Computed values

Calculations on orthorhombic AsC2V4 (Pnma, #62) with DFT (r2SCAN) yield a mean Bader basin volume (V) of 9.3 Å³, a mean Bader basin volume (C) of 11.1 Å³ and a mean Bader basin volume (As) of 18.6 Å³.
With DFT (r2SCAN), we obtain for triclinic Cs2Li2O4Ti (P-1, #2) a mean Bader basin volume (Cs) of 32.9 Å³, a mean Bader basin volume (Li) of 3.1 Å³, a mean Bader basin volume (Ti) of 8.3 Å³ and a mean Bader basin volume (O) of 18.3 Å³.
Calculations on monoclinic AuCsO8Se2 (C2/m, #12) with DFT (r2SCAN) yield a mean Bader basin volume (Cs) of 36.3 Å³, a mean Bader basin volume (Au) of 18.1 Å³, a mean Bader basin volume (Se) of 8.2 Å³ and a mean Bader basin volume (O) of 16.0 Å³.
Calculations on tetragonal Ag2NiSe4V (P-42m, #111) with r2SCAN+rVV10 yield a mean Bader basin volume (Ag) of 23.0 Å³, a mean Bader basin volume (Ni) of 13.7 Å³, a mean Bader basin volume (V) of 10.7 Å³ and a mean Bader basin volume (Se) of 32.6 Å³.
Calculations on YPt2CuAl (I-4m2) with DFT (r2SCAN) yield a mean Bader basin volume (Y) of 14.5 Å³, a mean Bader basin volume (Pt) of 26.8 Å³, a mean Bader basin volume (Cu) of 13.8 Å³ and a mean Bader basin volume (Al) of 6.7 Å³.
Calculations on tetragonal CoLa2MgSn (P4/mmm, #123) with DFT (r2SCAN) yield a mean Bader basin volume (La) of 24.8 Å³, a mean Bader basin volume (Mg) of 9.3 Å³, a mean Bader basin volume (Co) of 27.1 Å³ and a mean Bader basin volume (Sn) of 47.3 Å³.
With DFT (r2SCAN), we obtain for rhombohedral In12Mg6Sn (R-3m, #166) a mean Bader basin volume (Mg) of 9.0 Å³, a mean Bader basin volume (In) of 31.9 Å³ and a mean Bader basin volume (Sn) of 46.2 Å³.
With DFT (r2SCAN), we obtain for tetragonal MnPt9Sb2 (P4/mmm, #123) a mean Bader basin volume (Mn) of 9.9 Å³, a mean Bader basin volume (Pt) of 17.0 Å³ and a mean Bader basin volume (Sb) of 14.9 Å³.